DFT results

tetragonal zinc tantalate in P4₂/mnm
functional: MACE-MPA-0 (machine-learned potential)
VRH shear modulus G: 83.46 GPa
Young's modulus (Voigt–Reuss–Hill average): 217.1 GPa
elastic stiffness constant C11: 234.6 GPa
elastic stiffness constant C12: 142.1 GPa
elastic stiffness constant C13: 133.9 GPa
elastic stiffness constant C33: 375.1 GPa

AlYPd2 in P4/mmm
functional: PET-OMat-S (machine-learned potential)
VRH shear modulus G: 31.71 GPa
Young's modulus (Voigt–Reuss–Hill average): 86.21 GPa
elastic stiffness constant C11: 122.7 GPa
elastic stiffness constant C12: 77.05 GPa
elastic stiffness constant C13: 98.16 GPa
elastic stiffness constant C33: 149.6 GPa

trigonal CaMg₅Bi₄ in P3̄m1
functional: DFT (PBEsol)
VRH shear modulus G: 18.21 GPa
Young's modulus (Voigt–Reuss–Hill average): 47.29 GPa
elastic stiffness constant C11: 66.56 GPa
elastic stiffness constant C12: 32.07 GPa
elastic stiffness constant C13: 22.30 GPa
elastic stiffness constant C33: 66.46 GPa

orthorhombic AgSbSe in Pmn2₁
functional: PET-OMat-S (machine-learned potential)
VRH shear modulus G: 9.61 GPa
Young's modulus (Voigt–Reuss–Hill average): 27.19 GPa
VRH Poisson's ratio: 0.415
longitudinal wave speed cL in a polycrystal: 3.149 km/s
polycrystalline transverse sound velocity: 1.200 km/s
elastic Debye temperature θD: 137.5 K

orthorhombic Ca₃PdAs₄ in Immm
functional: DFT (PBEsol)
VRH shear modulus G: 25.87 GPa
Young's modulus (Voigt–Reuss–Hill average): 67.60 GPa
VRH Poisson's ratio: 0.306
longitudinal wave speed cL in a polycrystal: 4.466 km/s
polycrystalline transverse sound velocity: 2.359 km/s
elastic Debye temperature θD: 274.1 K

tetragonal HfZr₃Cu₂ in P4mm
functional: PET-OMAD-S (machine-learned potential)
VRH shear modulus G: 38.67 GPa
Young's modulus (Voigt–Reuss–Hill average): 103.6 GPa
elastic stiffness constant C11: 149.1 GPa
elastic stiffness constant C12: 75.23 GPa
elastic stiffness constant C13: 95.66 GPa
elastic stiffness constant C33: 133.8 GPa

Sc5InAlN7 in R3m
functional: PET-OMat-S+D3(BJ) (machine-learned potential)
VRH shear modulus G: 132.7 GPa
Young's modulus (Voigt–Reuss–Hill average): 327.1 GPa
elastic stiffness constant C11: 397.3 GPa
elastic stiffness constant C12: 116.2 GPa
elastic stiffness constant C13: 98.71 GPa
elastic stiffness constant C33: 411.7 GPa

tetragonal Sr₂MnO₂F₂ in I4/mmm
functional: HSE06 hybrid DFT
remark: not the ground state
VRH shear modulus G: 60.15 GPa
Young's modulus (Voigt–Reuss–Hill average): 151.3 GPa
elastic stiffness constant C11: 216.3 GPa
elastic stiffness constant C12: 80.40 GPa
elastic stiffness constant C13: 54.28 GPa
elastic stiffness constant C33: 150.4 GPa

Ba3Be3AsP2H3 in R3
functional: PET-OMAD-S (machine-learned potential)
VRH shear modulus G: 44.70 GPa
Young's modulus (Voigt–Reuss–Hill average): 107.2 GPa
max. Γ phonon freq. (computed cell): 1492 cm^-1
energy of mixing ΔE_mix (reference states: BaBePH and BaBeAsH, both in space group P3m1): -0.528 meV/atom
VRH Poisson's ratio: 0.200
longitudinal wave speed cL in a polycrystal: 5.050 km/s

LiFeI4 in I-4
functional: PET-OMat-S (machine-learned potential)
remark: not the ground state
VRH shear modulus G: 2.24 GPa
Young's modulus (Voigt–Reuss–Hill average): 5.50 GPa
elastic stiffness constant C11: 5.18 GPa
elastic stiffness constant C12: 0.86 GPa
elastic stiffness constant C13: 3.38 GPa
elastic stiffness constant C33: 8.31 GPa

cubic YbPdAu₄ in F4̄3m
functional: DFT (PBEsol)
VRH shear modulus G: 47.64 GPa
Young's modulus (Voigt–Reuss–Hill average): 128.0 GPa
elastic stiffness constant C11: 183.6 GPa
elastic stiffness constant C12: 112.6 GPa
elastic stiffness constant C44: 57.99 GPa
VRH Poisson's ratio: 0.343

rhombohedral LiSiNO in R3m
functional: DFT (PBEsol)
VRH shear modulus G: 72.63 GPa
Young's modulus (Voigt–Reuss–Hill average): 182.3 GPa
elastic stiffness constant C11: 349.8 GPa
elastic stiffness constant C12: 97.98 GPa
elastic stiffness constant C13: 30.42 GPa

Rb2MgZn2Se4 in C2/m
functional: DFT (PBEsol)
VRH shear modulus G: 17.40 GPa
Young's modulus (Voigt–Reuss–Hill average): 43.84 GPa
VRH Poisson's ratio: 0.260
longitudinal wave speed cL in a polycrystal: 3.413 km/s
polycrystalline transverse sound velocity: 1.943 km/s
elastic Debye temperature θD: 217.9 K

chalcopyrite silver gallium telluride
functional: r2SCAN meta-GGA
VRH shear modulus G: 18.14 GPa
Young's modulus (Voigt–Reuss–Hill average): 48.16 GPa
elastic stiffness constant C11: 63.11 GPa
elastic stiffness constant C12: 37.96 GPa
elastic stiffness constant C13: 39.32 GPa
elastic stiffness constant C33: 58.79 GPa

rhombohedral Sn₅S₂Se₂Te in R3m
functional: DFT (PBEsol)
VRH shear modulus G: 31.57 GPa
Young's modulus (Voigt–Reuss–Hill average): 79.60 GPa
elastic stiffness constant C11: 96.85 GPa
elastic stiffness constant C12: 29.18 GPa
elastic stiffness constant C13: 42.66 GPa
elastic stiffness constant C33: 77.04 GPa

rhombohedral Ag₂ZrCl₆ in R3̄
functional: DFT-LDA
VRH shear modulus G: 8.42 GPa
Young's modulus (Voigt–Reuss–Hill average): 23.03 GPa
elastic stiffness constant C11: 40.02 GPa
elastic stiffness constant C12: 24.22 GPa
elastic stiffness constant C13: 21.41 GPa